First-principles data

Calculations on Be at the Σ5 (210)[001] symmetric tilt grain boundary in bcc Mo (most stable site, one solute atom per 0.89 nm²) with r²SCAN yield a shortest Be-Mo distance from the solute of 2.42 Å, a net atomic charge of the Be solute (Bader) of 1.17 e and a beryllium solute atomic volume from Voronoi analysis of 12.2 Å³.